- ordered MoS1.5Te0.5, isolated sheet, +3% biaxial strain in its plane: r²SCAN hole effective mass mh* harmonically averaged over directions 1.885 m_0, E(ε) − E(0) 24.50 meV atom⁻¹, avg. in-plane σ2D (tension > 0) 4.154 N/m